compound  system  method  remark  result
4H-SiC(0001) with one Si–H bond at every outermost Si atom  band of the rock of CH3 bonded to N (mixed with the antisymmetric deformation of CH3 bonded to N; the highest in wavenumber of 3 such; 3 modes per cell) at the reacting site after the step Si-H* + Hf(NMe2)4 → Si-Hf(NMe2)3* + HNMe2, slab model with a cell area of 1.0 nm²  rev-vdW-DF2  the product may have lower forms  intensity-weighted mean harmonic frequency 1234 cm⁻¹
OH-terminated α-cristobalite SiO2(101) with 4.9 single Si-OH groups per nm²  band of the antisymmetric deformation of CH3 bonded to Al (4 modes per cell) at the reacting site after the step O-SiMe3* + AlMe3 → O-AlMe2* + SiMe4 (earlier: SiMe3(NMe2) binds at O-H and loses NMe2 as HNMe2), slab model with a cell area of 1.6 nm²  rev-vdW-DF2  such values missed their lab check in r2SCAN+rVV10; the product may have lower forms  intensity-weighted mean harmonic frequency 1421 cm⁻¹
bare (0001)-oriented Ru  band of the bend of CH bonded to two C and N (the higher in wavenumber of 2 such; 2 modes per cell) at the reacting site after the step SiH3(NiPr2) → SiH3* + NiPr2*, slab model with a cell area of 1.0 nm²  DFT-PBEsol  such values missed their lab check in r2SCAN+rVV10; the product may have lower forms  intensity-weighted mean harmonic frequency 1264 cm⁻¹
hydroxylated α-Al2O3(0001) with a bridging OH density of 15.3 nm⁻²  band of the antisymmetric Al-O stretch of OH bonded to two Al (one mode per cell) at the reacting site after the step O-H* + O-HfCl3* → (O)2HfCl2* + HCl (earlier: HfCl4 binds at O-H and loses Cl as HCl), slab model with a cell area of 1.4 nm²  r2SCAN+rVV10  such values missed their lab check in r2SCAN+rVV10; the product may have lower forms; less sure, as it couples to atoms that were held  harmonic normal-mode frequency 618 cm⁻¹
amorphous HfO2 with 6.7 OH per nm²  band of the bend of OH bonded to two Hf (the higher in wavenumber of 2 such; one mode per cell) at the reacting site after the step O-H* + SiMe3(NMe2) → O-SiMe3* + HNMe2, 1.2 nm² cell  rev-vdW-DF2  such values missed their lab check in r2SCAN+rVV10; one small patch, and a learned potential made the glass; the product may have lower forms  harmonic normal-mode frequency 959 cm⁻¹
bare (111)-oriented Ir  band of the Ir-H stretch of IrH bonded to 9 Ir (one mode per cell) at the reacting site before the step Et* + H* → C2H6 (earlier: C2H6 dissociates at a bond to H), slab model with a cell area of 1.0 nm²  DFT-PBEsol  such values missed their lab check in r2SCAN+rVV10  harmonic normal-mode frequency 2175 cm⁻¹
Ge  substitutional In dopant complexed with a substitutional P dopant (In_Ge–P_Ge), at the measured lattice, charge 0, C3v symmetry, local vibrational mode: the highest of 2, 2-fold degenerate  RPBE  -  vibrational wavenumber in the harmonic approximation using a cell with 64 sites and a single k point 350 cm⁻¹
Si(100)-(2×1) with coadsorbed OH and H (one pair per dimer, all OH along one edge of the dimer row)  band of the rock of CH3 bonded to C (mixed with the C-C stretch of CH3 bonded to C; N-C stretch of CH2 bonded to C and N; the 2nd highest in wavenumber of 3 such; one mode per cell) at the reacting site after the step O-H* + Hf(NEtMe)4 → O-Hf(NEtMe)3* + HNEtMe, slab model with a cell area of 1.2 nm²  DFT-PBEsol  the product may have lower forms  harmonic normal-mode frequency 878 cm⁻¹
hydroxylated tetragonal SrTiO3(001), SrO-ended, with 3.3 OH that bridge two Sr and 3.3 lattice OH per nm²  band of the Ti-O stretch of OH bonded to two Sr and Ti (mixed with the symmetric Sr-O stretch of OH bonded to two Sr and Ti; skeletal bend at OH bonded to two Sr and Ti; 3 modes per cell), 1.2 nm² cell  DFT-PBEsol  such values missed their lab check in r2SCAN+rVV10; the real surface's full reconstruction is left out; less sure, as it couples to atoms that were held  intensity-weighted mean harmonic frequency 488 cm⁻¹
bare La2O3(0001) in its hexagonal phase  band of the C-H stretch of CH3 bonded to N (the 2nd highest in wavenumber of 3 such; one mode per cell) at the reacting site after the step SiMe3(NMe2) → SiMe3* + NMe2*, slab model with a cell area of 1.2 nm²  DFT-PBEsol  such values missed their lab check in r2SCAN+rVV10; the product may have lower forms  harmonic normal-mode frequency 2810 cm⁻¹
bare (10-10) surface of AlN  band of the rock of CH3 bonded to N (the higher in wavenumber of 2 such; 4 modes per cell) at the reacting site after the step Hf(NMe2)4 → Hf(NMe2)3* + NMe2*, slab model with a cell area of 0.9 nm²  r2SCAN+rVV10  the product may have lower forms  intensity-weighted mean harmonic frequency 1261 cm⁻¹; harmonic band position after H → D exchange 1158 cm⁻¹
β-phase Si3N4 (0001) surface with areal densities of 6.0 NH2/nm² and 6.0 NH/nm²  band of the Si-N stretch of NH2 bonded to Si (mixed with the motion of the slab's own bonds; the higher in wavenumber of 2 such; 3 modes per cell) at the reacting site after the step Ru(dmbd)(CO)3 → Ru(dmbd)(CO)2* + CO (dmbd = 2,3-dimethylbutadiene), slab model with a cell area of 1.5 nm²  r2SCAN+rVV10  such values missed their lab check in r2SCAN+rVV10; the product may have lower forms  intensity-weighted mean harmonic frequency 877 cm⁻¹; harmonic band position after H → D exchange 827 cm⁻¹